Calculated properties

| Crystal | Space group | System | Method | Remark | Bulk modulus [GPa] |
|---|---|---|---|---|---|
| RuPtNi₃Al₅ | P4mm, no. 99 | - | PET-OMat-S (machine-learned potential) | - | 169 |
| Sn₂Ge₃C | P3m1, no. 156 | - | MACE-MPA-0 (machine-learned potential) | - | 62 |
| Pd₆Pt | C2/m, no. 12 | on the lattice of Rh6Pt | GFN1-xTB (tight binding) | - | 222 |
| Cd₄S₃Te | Pm, no. 6 | - | DFT-PBEsol | - | 54 |
| TiCo₂NiSi₅ | P3m1, no. 156 | - | MACE-MPA-0 (machine-learned potential) | - | 168 |
| CoPdAs | F4̄3m, no. 216 | - | PET-OMat-S (machine-learned potential) | - | 136 |
| Ta₄Mo₃ | R3m, no. 160 | - | EAM (force field) | - | 220 |
| Ca₂Sc₃O₆ | C2/m, no. 12 | - | MACE-MPA-0 (machine-learned potential) | - | 95 |
| Ti₄Ni | I4/m, no. 87 | - | SevenNet-0 (machine-learned potential) | - | 123 |
| RbLuTe₂ | P6₃/mmc, no. 194 | - | hybrid DFT (HSE06) | - | 30 |
| Nb₄Ag₃ | P6/mmm, no. 191 | - | DFT (r2SCAN) | - | 163 |
| V₂Ti₂O₇ | Fd3̄m, no. 227 | - | CHGNet 0.3.0 (machine-learned potential) | - | 193 |
| Sr₄Ni₃PtIn₄ | Pm, no. 6 | - | MACE-MPA-0 (machine-learned potential) | - | 47 |
| Cr4ZrSe8 | P-3m1 | - | SevenNet-l3i5 (machine-learned potential) | - | 52 |
| VCo4Ga3 | P4/mmm | - | PET-OMat-S (machine-learned potential) | - | 170 |
| Hf₂WV₂Se₁₀ | P3̄m1, no. 164 | - | DFT (LDA) | doubtful | 45 |